Calculated properties

Q: What does MACE-MPA-0+D3(BJ) (machine-learned potential) give for LiTaSe3 (Pnma) (remark: doubtful: it relaxed to a cell whose proportions differ from the given one's by over 8%)?
A: The formation energy is -0.8 eV per atom.

Q: What does BEEF-vdW give for Ba3CaSi2O9 (No. 164) (remark: doubtful: it includes the strain energy of another functional's geometry)?
A: The formation energy is -2.6 eV per atom.